Calculated properties

According to r2SCAN (VASP), Zr_C at the (111) intrinsic stacking fault in carbon (space group Fd-3m, #227) (charge 0) has a relaxation volume at a bulk-like site far from the fault plane of 16.3 Å^3.
At the r2SCAN level, a complex of a Zn-for-Al substitution and a Zn-for-Al substitution (Zn_{Al}–Zn_{Al}) in w-aluminum nitride (in its lowest form at each charge) (remark: not checked against measurements) shows a relaxation volume at charge -1, Fermi level at the top of the valence band of 6.9 Å^3, a V_rel (q = -1, E_F = CBM) of 0.2 Å^3, a dE_f/dε_∥ ((001) biaxial strain, tension positive, charge state -1, E_F = E_VBM) of -269 meV/%, a dE_f/dε for uniaxial stress ∥ [100] (ε > 0 in tension, q = -1, E_F = E_VBM, min. over orientations) of -101 meV/% and a formation energy change per unit tensile strain under [100] uniaxial stress, highest value over orientations, q = -1, E_F at the valence band maximum of -93 meV/%.
At the DD-r2SCAN level, a complex of a Sr-for-Hf substitution and a Ti-for-Hf substitution (Sr_{Hf}–Ti_{Hf}) in hafnium oxide (space group Pca2₁, #29) (in its lowest form at each charge) (remark: the pair may not be bound; not checked against measurements) shows a relaxation volume at charge -3, Fermi level at the top of the valence band of 15.3 Å^3 and a V_rel (q = -3, E_F = CBM) of 9.9 Å^3.
According to r2SCAN, a complex of a Cl-for-O substitution and a Nb-for-Zr substitution (Cl_{O}–Nb_{Zr}) in baddeleyite (zirconia) (in its lowest form at each charge) (remark: not checked against measurements) has a relaxation volume in charge state 0 of 1.9 Å^3.
At the r2SCAN level, Sc on Y's site next to a vacancy of Y in cubic Y2O3 (space group Ia-3) (in the lowest form on its migration path) (remark: a rival form or path lies close; an unsure charge correction; not checked against measurements) shows a relaxation volume at charge -3, Fermi level at the top of the valence band of 5.6 Å^3 and a V_rel (q = -3, E_F = CBM) of -7.4 Å^3.
At the r2SCAN level, a Tc-for-Ge substitution (Tc_{Ge}) in rutile germanium dioxide (in its lowest form at each charge) (remark: not checked against measurements) shows a relaxation volume in charge state 0 of 5.9 Å^3.
According to r2SCAN, a complex of a C-on-Si antisite and a Sc-for-Si substitution (C_{Si}–Sc_{Si}) in 4H-silicon carbide (in its lowest form at each charge) (remark: not checked against measurements) has a relaxation volume in charge state 0 of 4.3 Å^3, a rate of change of formation energy with (001) in-plane biaxial tensile strain at charge 0 of -212 meV/%, a strain sensitivity of the defect formation energy under [100] uniaxial tensile stress, signed minimum over orientations (q = 0) of -134 meV/% and a strain derivative of the defect formation energy for uniaxial stress along [100] (tensile strain positive), charge state 0, maximum over defect orientations of 14 meV/%.
At the DD-r2SCAN level, a complex of a C-for-O substitution and an Y-for-Zr substitution (C_{O}–Y_{Zr}) in HZO (space group Pc, #7) (an ordered alloy, in its lowest form at each charge) (remark: not checked against measurements) shows a relaxation volume at charge +1, Fermi level at the top of the valence band of 9.6 Å^3, a V_rel (q = +1, E_F = CBM) of 11.8 Å^3, a dE_f/dε_∥ ((001) biaxial strain, tension positive, charge state +1, E_F = E_VBM) of -214 meV/% and a rate of change of formation energy with axial tensile strain, stress applied along [100] only, charge +1, electron chemical potential at the valence band maximum of 0 meV/%.
According to HSEsol, a complex of a Mg-for-Al substitution and a Zr-for-Al substitution (Mg_{Al}–Zr_{Al}) in alpha-alumina (in its lowest form at each charge) (remark: not checked against measurements) has a relaxation volume at charge -1, Fermi level at the top of the valence band of 16.2 Å^3 and a V_rel (q = -1, E_F = CBM) of 8.2 Å^3.
At the HSE06 level, a Hg-for-Sn substitution (Hg_{Sn}) in cassiterite (tin dioxide) (in its lowest form at each charge) (remark: not checked against measurements) shows a relaxation volume in charge state 0 of 4.5 Å^3.
At the HSE06 level, Fe on Ga's site next to Li on Ga's site in beta-Ga2O3 (space group C2/m) (in its lowest form at each charge) (remark: not checked against measurements) shows a relaxation volume at charge -2, Fermi level at the top of the valence band of 5.5 Å^3 and a V_rel (q = -2, E_F = CBM) of -9.3 Å^3.
According to r2SCAN, a complex of an O interstitial and a missing Al atom (Oᵢ–v_{Al}) in AuAl (space group P2₁/m, #11) (vacancy on the 2e Al site whose nearest neighbor is Au at 2.59 Å, cell with β = 92°) (remark: only metastable, as the same atoms are lower as a pair) has a ΔV_rel, 240-site supercell of 4.9 Å^3, a distance from the point-defect atom to the closest aluminum atom of 1.72 Å, a separation between the O defect and the vacancy center of 1.99 Å and a Bader net charge of the oxygen atom forming the defect of -1.61 e.
According to r2SCAN, Si on As's site next to interstitial Li in zinc-blende GaAs (space group F-43m) (in its lowest form at each charge) has a relaxation volume in charge state 0 of 6.3 Å^3, a rate of change of formation energy with (001) in-plane biaxial tensile strain at charge 0 of -33 meV/%, a strain sensitivity of the defect formation energy under [110] uniaxial tensile stress, signed minimum over orientations (q = 0) of -18 meV/% and a strain derivative of the defect formation energy for uniaxial stress along [110] (tensile strain positive), charge state 0, maximum over defect orientations of -14 meV/%.
At the HSE06 level, Cd on In's site next to a vacancy of P in zinc-blende InP (space group F-43m) (in its lowest form at each charge) shows a relaxation volume at charge +2, Fermi level at the top of the valence band of 23.8 Å^3, a V_rel (q = +2, E_F = CBM) of 52.2 Å^3, a dE_f/dε_∥ ((001) biaxial strain, tension positive, charge state +2, E_F = E_VBM) of -96 meV/%, a dE_f/dε for uniaxial stress ∥ [110] (ε > 0 in tension, q = +2, E_F = E_VBM, min. over orientations) of -56 meV/% and a formation energy change per unit tensile strain under [110] uniaxial stress, highest value over orientations, q = +2, E_F at the valence band maximum of -38 meV/%.
According to HSE06, a complex of a Mg-for-Ga substitution and a Si-for-Ga substitution (Mg_{Ga}–Si_{Ga}) in wurtzite gallium nitride (space group P6₃mc, #186) (in its lowest form at each charge) (remark: not checked against measurements) has a relaxation volume in charge state 0 of -2.8 Å^3, a rate of change of formation energy with (001) in-plane biaxial tensile strain at charge 0 of 35 meV/%, a strain sensitivity of the defect formation energy under [100] uniaxial tensile stress, signed minimum over orientations (q = 0) of 1 meV/% and a strain derivative of the defect formation energy for uniaxial stress along [100] (tensile strain positive), charge state 0, maximum over defect orientations of 18 meV/%.
According to r2SCAN, a complex of a La-for-Ca substitution and a F self-interstitial (La_{Ca}–Fᵢ) in calcium fluoride (space group Fm-3m, #225) (in its lowest form at each charge) (remark: not checked against measurements) has a relaxation volume at charge +1, Fermi level at the top of the valence band of 16.2 Å^3 and a V_rel (q = +1, E_F = CBM) of 26.9 Å^3.
At the DD-r2SCAN level, an Au-for-Zn substitution (Au_{Zn}) in zinc blende ZnSe (space group F-43m, #216) (in its lowest form at each charge) (remark: not checked against measurements) shows a relaxation volume at charge -1, Fermi level at the top of the valence band of 5.5 Å^3, a V_rel (q = -1, E_F = CBM) of -5.7 Å^3, a dE_f/dε_∥ ((001) biaxial strain, tension positive, charge state -1, E_F = E_VBM) of -19 meV/% and a rate of change of formation energy with axial tensile strain, stress applied along [110] only, charge -1, electron chemical potential at the valence band maximum of -10 meV/%.
At the DD-r2SCAN level, a complex of a Cd-for-Ga substitution and a Cd-for-Ga substitution (Cd_{Ga}–Cd_{Ga}) in 3C-gallium phosphide (in its lowest form at each charge) (remark: not checked against measurements) shows a relaxation volume at charge -1, Fermi level at the top of the valence band of 17.7 Å^3, a V_rel (q = -1, E_F = CBM) of 20.6 Å^3, a biaxial strain coefficient of the defect formation energy ((001) plane, tensile positive), lowest value over all orientations, charge state -1, Fermi energy at the valence-band edge of -139 meV/%, a largest (most positive) strain derivative of the formation energy among defect orientations, (001) biaxial tension, charge state -1, Fermi level at the valence band maximum of -67 meV/%, a dE_f/dε for uniaxial stress ∥ [110] (ε > 0 in tension, q = -1, E_F = E_VBM, min. over orientations) of -78 meV/% and a formation energy change per unit tensile strain under [110] uniaxial stress, highest value over orientations, q = -1, E_F at the valence band maximum of 12 meV/%.
According to r2SCAN, a complex of a Ge-for-In substitution and a Mg-for-In substitution (Ge_{In}–Mg_{In}) in c-indium oxide (in its lowest form at each charge) (remark: not checked against measurements) has a relaxation volume in charge state 0 of -15.1 Å^3, a lowest (most negative or least positive) strain derivative of the formation energy among defect orientations, (001) biaxial tension, q = 0 of 154 meV/%, a biaxial strain coefficient of the defect formation energy ((001) plane, tensile positive), highest value over all orientations, charge state 0 of 163 meV/%, a strain sensitivity of the defect formation energy under [110] uniaxial tensile stress, signed minimum over orientations (q = 0) of 33 meV/% and a strain derivative of the defect formation energy for uniaxial stress along [110] (tensile strain positive), charge state 0, maximum over defect orientations of 78 meV/%.
At the DD-r2SCAN level, Ag on Zn's site in zinc-blende ZnS (space group F-43m) (in its lowest form at each charge) (remark: not checked against measurements) shows a relaxation volume at charge +1, Fermi level at the top of the valence band of 8.1 Å^3, a V_rel (q = +1, E_F = CBM) of 18.0 Å^3, a biaxial strain coefficient of the defect formation energy ((001) plane, tensile positive), lowest value over all orientations, charge state +1, Fermi energy at the valence-band edge of -61 meV/%, a largest (most positive) strain derivative of the formation energy among defect orientations, (001) biaxial tension, charge state +1, Fermi level at the valence band maximum of -18 meV/%, a dE_f/dε for uniaxial stress ∥ [110] (ε > 0 in tension, q = +1, E_F = E_VBM, min. over orientations) of -59 meV/% and a formation energy change per unit tensile strain under [110] uniaxial stress, highest value over orientations, q = +1, E_F at the valence band maximum of -4 meV/%.
According to DD-r2SCAN, a complex of a substitutional As atom and a substitutional S atom (As_{Si}–S_{Si}) in diamond cubic silicon (in its lowest form at each charge) has a relaxation volume at charge +1, Fermi level at the top of the valence band of 3.6 Å^3, a V_rel (q = +1, E_F = CBM) of 0.8 Å^3, a dE_f/dε_∥ ((001) biaxial strain, tension positive, charge state +1, E_F = E_VBM) of -28 meV/%, a dE_f/dε for uniaxial stress ∥ [110] (ε > 0 in tension, q = +1, E_F = E_VBM, min. over orientations) of -74 meV/% and a formation energy change per unit tensile strain under [110] uniaxial stress, highest value over orientations, q = +1, E_F at the valence band maximum of 47 meV/%.
According to DD-r2SCAN, a complex of a F-for-O substitution and a Zr-for-La substitution (F_{O}–Zr_{La}) in hexagonal lanthanum oxide (space group P-3m1, #164) (in its lowest form at each charge) (remark: not checked against measurements) has a relaxation volume at charge +1, Fermi level at the top of the valence band of -2.5 Å^3 and a V_rel (q = +1, E_F = CBM) of -2.0 Å^3.
According to r2SCAN, a complex of a C-for-Si substitution and a S-for-O substitution (C_{Si}–S_{O}) in α-quartz silica (in its lowest form at each charge) (remark: not checked against measurements) has a relaxation volume at charge +1, Fermi level at the top of the valence band of 0.2 Å^3 and a V_rel (q = +1, E_F = CBM) of 15.1 Å^3.
According to r2SCAN, a complex of an O interstitial and a missing Sc atom (Oᵢ–v_{Sc}) in Al₂Sc (space group Fd-3m, #227) has a ΔV_rel, 192-site supercell of 7.7 Å^3, a distance from the point-defect atom to the closest aluminum atom of 1.84 Å and a separation between the O defect and the vacancy center of 3.07 Å.